Computed values

Calculations on a pair made of a Sc-on-Al substitution and a Zr-on-Al substitution in w-aluminum nitride (charge 0, spin 1/2, about C1 symmetry, nucleus: Al with 4 N at 1.84 to 1.91 Å, 5.35 Å from the atom with the most spin) with DFT-HSE06 (remark: the isotropic part lacks core polarization) yield a principal ²⁷Al hyperfine value (smallest in size) of 14.3 MHz, a principal ²⁷Al hyperfine value (middle in size) of 14.7 MHz and a principal ²⁷Al hyperfine value (largest in size) of 16.7 MHz.

Calculations on interstitial Ir in alpha-Al2O3 in R-3c (charge 0, spin 1/2, about C1 symmetry, nucleus: Al with 6 O at 1.85 to 1.97 Å, 4.11 Å from the atom with the most spin) with DFT-HSE06 (remark: this charge is never the stable one; the isotropic part lacks core polarization) yield a principal ²⁷Al hyperfine value (smallest in size) of 16.2 MHz, a principal ²⁷Al hyperfine value (middle in size) of 16.4 MHz and a principal ²⁷Al hyperfine value (largest in size) of 20.7 MHz.